Computed values

Formula; Symmetry; System; Method; Remark; Result
PtPb2(100) surface; I4/mcm, no. 140; d_slab = 7.0 Å; SOGGA; doubtful; mean density of states in a window of roughly ±0.2 eV centred on E_F 0.399 states/eV per atom
BeZnTe2(010) surface; Pmc21, no. 26; d_slab = 21.4 Å; DFT-HSE06; -; ionization potential (IP) 5.50 eV
MoCu3Te4; P-43m; Se substituting for Te, 1 in 16; DFT-PBEsol; -; mean density of states in a window of roughly ±0.4 eV centred on E_F 0.660 states/eV per atom
TiZnGa(11-20) surface; P-6m2, no. 187; d_slab = 12.5 Å; DFT-PBEsol; -; mean density of states in a window of roughly ±0.2 eV centred on E_F 0.585 states/eV per atom
Ca2AgCu4As3; P-4m2, no. 115; neutral Ca vacancy, 30-atom supercell, elemental reference states; PET-MAD-S 1.6 (machine-learned potential); -; defect formation energy 3.48 eV
BeZnS2(100) surface; Pna21, no. 33; d_slab = 15.5 Å; DFT-r2SCAN; -; surface energy 0.55 J m⁻²
LaIn3Bi2(001) surface; C2/c, no. 15; d_slab = 13.8 Å; DFT-r2SCAN; -; work function φ 4.09 eV
TiV2Sb; P42/mmc, no. 131; -; DFT (LDA); -; mean density of states in a window of roughly ±0.4 eV centred on E_F 1.293 states/eV per atom